Q: What does RPBE give for NbW4 (space group C2/m, No. 12) (remark: +2.69 eV and +2.51 eV on other faces)?
A: The RPBE adsorption energy difference E_ads(C) − E_ads(O) is 2.40 eV.